{"compound": "amorphous InGaZnO4 of low density (5.24 g/cm³)", "system": "In atom (bonded to 5 O at 2.07 to 2.26 Å), defect-free, quenched sample 5", "method": "HSE06 on r²SCAN geometries", "remark": "such values missed their lab check, which had only other elements; a learned potential made the glass", "indium-115 quadrupolar coupling C_Q [MHz]": 215}